Computed values

When a C atom (in a molecule with no bond to the surface; bonded to 2 H and 2 C; one of 2 alike) of intact adsorbed Ru(EtCp)2 on amorphous InGaZnO4 with 6.9 OH per nm² (coverage 0.86 per nm²) is calculated with r²SCAN ΔSCF on r²SCAN+rVV10 geometries (remark: not checked against measurements; one small patch, and a learned potential made the glass; the surface is metastable, as it has a lower form), the core-level C 1s binding-energy shift (relative to C bonded to 2 H and 2 C in gaseous Ru(EtCp)2) is -0.36 eV, the initial-state part of the C 1s shift (relative to C bonded to 2 H and 2 C in gaseous Ru(EtCp)2) is 0.41 eV and the final-state (screening) part of the C 1s shift (relative to C bonded to 2 H and 2 C in gaseous Ru(EtCp)2) is -0.77 eV.
We ran PBEsol ΔSCF on r²SCAN+rVV10 geometries on a C atom (in C8H18N2W; bonded to N and 3 C; one of 2 alike) of the adsorbed product of the step O-H* + O-W(NtBu)2(NMe2)* → (O)2W(NtBu)2* + HNMe2 (earlier: W(NtBu)2(NMe2)2 binds at O-H and loses NMe2 as HNMe2) on amorphous SiO2 with a surface OH density of 4.1 nm⁻² (coverage 0.69 per nm²) (remark: not checked against measurements; one small patch, and a learned potential made the glass; the surface is metastable, as it has a lower form; the product may have lower forms) and found that its core-level C 1s binding-energy shift (relative to C bonded to N and 3 C in gaseous W(NtBu)2(NMe2)2) is -0.01 eV.
When a C atom (in C8H10O2Ru; bonded to O and Ru, and to 3 Ru of the surface; one of 2 alike) of the adsorbed product of the step Ru(dmbd)(CO)3 → Ru(dmbd)(CO)2* + CO* (dmbd = 2,3-dimethylbutadiene) on (2×2)-O/Ru(0001) (0.25 ML, hcp hollow) (coverage 0.99 per nm²) is calculated with RPBE ΔSCF on r²SCAN+rVV10 geometries (remark: not checked against measurements; the product may have lower forms), the C 1s XPS chemical shift vs. C bonded to O and Ru in the free Ru(dmbd)(CO)3 molecule, corrected by adding the bare surface's work function is -2.33 eV.
We ran HSE06 ΔSCF on r²SCAN+rVV10 geometries on a C atom (bonded to 2 H and 2 C; C-C 1.48 to 1.52 Å) of intact adsorbed butanal on amorphous Al2O3 with a surface OH density of 7.2 nm⁻² (coverage 0.90 per nm²) (remark: not checked against measurements; one small patch, and a learned potential made the glass; the surface is metastable, as it has a lower form; less sure, as electrons probably drifted into a level that the hole pulls down) and found that its core-level C 1s binding-energy shift (relative to C bonded to 2 H and 2 C in gaseous butanal, 1.50 and 1.52 Å from its heavy neighbours) is 0.24 eV.